Formula, Symmetry, System, Theory, Remark, Result
orthorhombic ZnSiN2, Pna21, "Mg substituting for Zn, 1 in 8", HSE06, -, calculated widest gap near the Fermi level 4.843 eV; calculated gap between filled and empty levels 4.843 eV
Sr5Ag2In, Fmmm, -, HSE06, -, density of states within about 0.4 eV of the Fermi level 0.626 states/eV per atom
ZrRuPdGa (100), I-4m2, film thickness 8.4 Å, v2-sregTM, -, density of states within about 0.2 eV of the Fermi level 0.567 states/eV per atom
SnPt2Se6, P-31m, -, r2SCAN+D3(BJ), doubtful, electron effective mass 0.57 m_e
Sc3CoCu2, Cmmm, "neutral missing scandium atom (14-fold site), simulation box of 24 atoms", r²SCAN, -, mean outward shift of the defect site's first shell of neighbours 0.065 Å; largest shift of a host atom 0.715 Å
Pt2Cu, P3m1, -, r²SCAN, -, density of states within about 0.4 eV of the Fermi level 0.768 states/eV per atom
La3Al5SnO14, P321, -, r²SCAN, -, volume 12.7 Å³/atom
Ca5Zn4Ge, P4/mmm, -, PET-OMat-S (machine-learned potential), without LO-TO splitting, highest zone-center phonon 169 cm-1
Ni2Cu4Sn7Sb, Pm, -, SOGGA11, doubtful: it includes the strain energy of another functional's geometry, formation energy -0.16 eV/atom
CuIn, P63/mmc, -, EV93, doubtful, density of states within about 0.4 eV of the Fermi level 0.388 states/eV per atom
LiNbO3-type zinc metastannate, R3c, "boron incorporated on the zinc sublattice, on 1 of 8 sublattice sites", LDA, doubtful: it includes the strain energy of another functional's geometry, substitution energy 0.01 eV
UNI, P4/nmm, "nanosheet, 2L", LDA, -, magnetic moment 0.67 μB/atom